- 3-atom W nanocluster on the CH3-capped Si(111) surface, one CH3 per top Si atom, without surface reaction: rev-vdW-DF2 (remark: the same calculation in r2SCAN+rVV10 missed its lab check; may include a change of the surface itself; rests on an intact structure that is metastable against reacting with the surface; the flat form isn't level) energy of the heaped or upright form less the flat-lying form 0.02 eV